First-principles data

| Crystal | Symmetry | Theory | Result |
|---|---|---|---|
| Br6 Li1 Rb2 Rh1 | Pnnm | r2SCAN+rVV10 | total magnetic moment per atom 0.00 Bohr magnetons per atom |
| Mo1 Si4 W1 | Cccm | r2SCAN meta-GGA | calculated band gap Eg 0.00 eV |
| Co1 O4 Sr2 | P2₁/m | r2SCAN meta-GGA | total magnetic moment per atom 0.00 Bohr magnetons per atom |
| Bi1 Cl3 F3 Lu1 | P6̄ | HSE06 hybrid DFT | calculated direct gap Eg^dir 4.99 eV; crystallographic density Dx 6.34 g/cc; energy above the lowest-energy combination of other phases 210 meV atom⁻¹ |
| WSb2O6 | Fmm2 | r2SCAN+D4 | formation energy per atom -1.85 eV atom⁻¹ |
| Cs1 F7 Fe2 | P4/mbm | r2SCAN+U | V/N 15.6 A^3/atom |
| Sc3TiFe2Si4 | Cm | r2SCAN meta-GGA | total magnetic moment per atom 0.00 Bohr magnetons per atom |
| CuW3TeI5 | P-1 | HSE06 hybrid DFT | calculated direct gap Eg^dir 2.13 eV |
| H1 Lu2 O6 Ta1 | Pc | HSE06 hybrid DFT | total magnetic moment per atom 0.00 Bohr magnetons per atom |
| Cl4 H2 O1 S1 | P1 | r2SCAN+D3 | V/N 19.7 A^3/atom |
| Fe1 La1 Ru1 Si2 | I4̄m2 | r2SCAN meta-GGA | V/N 17.4 A^3/atom |
| Na2CrMnAs2 | Pccm | r2SCAN meta-GGA | calculated band gap Eg 0.00 eV |